{"formula": "maricite sodium nickel orthophosphate", "xc": "r²SCAN+U", "magnetization M [Bohr magnetons per atom]": 0.00}